| Compound | Space group | System | Functional | Remark | Result |
|---|---|---|---|---|---|
| CH3CHCH2/IrSi(011), Si-terminated, axes b < a < c | - | - | rev-vdW-DF2 | this method missed its lab check | surface binding energy of the adsorbate, Eb (negative if bound) -1.16 eV; formation energy (reference species: CH4(g), H2(g)) 1.67 eV |
| amorphous Ta2O5 with 4.7 OH/nm² | - | reaction O-H* + AlMe3 → O-AlMe2* + CH4 (first ligand exchange), 1.27 nm² supercell | HSE06-D3(BJ)//r2SCAN+rVV10 | r2SCAN+rVV10 missed its lab check on barriers; one patch of a glass that a learned potential made | energy barrier measured from the adsorbed state 0.42 eV; apparent barrier referenced to separated reactants -1.47 eV; activation energy of the reverse reaction starting from the adsorbed products 1.66 eV |
| CHCHCHCCCHO* + O* → CCHCHCCCHO* + OH* step on the (211) surface of Rh | - | - | r2SCAN+rVV10//rev-vdW-DF2 | the same calculation in rev-vdW-DF2 missed its lab check; the slab's lower magnetic state isn't used | barrier height from the separately adsorbed reactants 1.24 eV |
| amorphous In-Ga-Zn-O (In:Ga:Zn = 1:4:1) | - | Ga atom (bonded to 4 O; 3.35 Å from the defect) at an O vacancy holding two H (charge +2; as one H on metal and a hydroxyl; the missing O was bonded to 1 In and 2 Ga; nearest metals Ga at 1.6 Å, Ga at 2.0 Å, In at 2.6 Å, Ga at 3.2 Å and Ga at 3.3 Å) | HSE06 on r2SCAN geometries | such values missed their lab check; a learned potential made the glass | ⁷¹Ga NMR quadrupolar coupling parameter C_Q -7.6 MHz |
| the gas-phase dissociative ionization e⁻ + TeCl(NHMe) → Te(NHMe) + Cl⁺ + 2 e⁻ | - | - | r2SCAN-D4//ωB97X-D3(BJ) | not checked against measurements | thermochemical reaction threshold ΔE(0 K) 15.79 eV |
| amorphous In-Ga-Zn-O (In:Ga:Zn = 10:1:1) | - | O atom (of a hydroxyl; neighbours In at 2.20 Å (which has 5 O), In at 2.22 Å (6 O), In at 2.25 Å (5 O); H at 0.971 Å; 0.97 Å from the defect) at interstitial H (charge -1; as a hydroxyl; nearest metals In at 2.4 Å, In at 2.5 Å, In at 2.5 Å, In at 2.6 Å and In at 3.1 Å) | HSE06 ΔSCF on r2SCAN geometries | a learned potential made the glass; it may ionize in a larger cell; metals trap two of the electrons, and in HSE06 such forms are almost never as stable as charge +1; includes a lasting rearrangement of the glass; without the cell's charged background, about 0.2 eV higher per unit of positive charge | oxygen 1s core-level binding energy minus its mean value in the film without defects 2.19 eV |
| aqueous [Co(O2)(H2O)5]⁺ | - | octahedral, quintet, ligand bound by 1 O; ligand, in any protonation state: peroxide | B3LYP-D4/C-PCM with no outer waters | a ligand is largely a radical, so the oxidation state is only formal | highest normal-mode frequency (harmonic) 3828 cm^-1 |
| the reaction C2H4* → 2 CH2* on Mo/Si-terminated tetragonal MoSi2(110) | - | - | r2SCAN+rVV10//rev-vdW-DF2 | the same calculation in rev-vdW-DF2 missed its lab check | intrinsic activation energy of the surface step, from the adsorbed reactant 1.69 eV; transition-state level on the energy profile, with the gas-phase reactant as zero 0.25 eV |
| cubic TiN | Fm-3m, #225 | Na_i migration | PBEsol on r2SCAN geometries | not checked against measurements | 3D migration barrier 0.75 eV; solution energy at the highest saddle point, relative to bulk Na 10.85 eV |
| bare W(110) | - | H2 adsorbed on a full inhibitor layer of butanal (bound by butanal → C4H7O* + ½ H2; 4.0 per nm²), 1.48 nm² cell | transition-state theory on optB88-vdW//r2SCAN+rVV10 | r2SCAN+rVV10 missed its lab check on layers' densities and losses | decadic logarithm of the molecular desorption rate constant in s⁻¹ at 450 °C 13.1 |
| SnS-structured monolayer SnTe | - | at +2% strain along the armchair axis with the other axis held, uniform polarization reversal at fixed lattice, at the transition state | r2SCAN+rVV10 | not checked against measurements | shortest Sn–Te interatomic distance for Sn with 5 neighbours 2.89 angstrom; largest Sn–Te interatomic distance for Sn with 5 neighbours 3.40 angstrom |
| the aqueous equilibrium [In(H2PO4)(H2O)5]²⁺ ⇌ [In(HPO4)(H2O)5]⁺ + H⁺ | - | ligand, in any protonation state: phosphate | r2SCAN-D4/SMD//B3LYP-D4 with 12 explicit outer waters | the same calculation in ωB97M-V/SMD missed its lab check; the method's mean absolute error on like measurements is 2.6 log units | acid ionization constant (pK_a) at 25 °C -1.3 |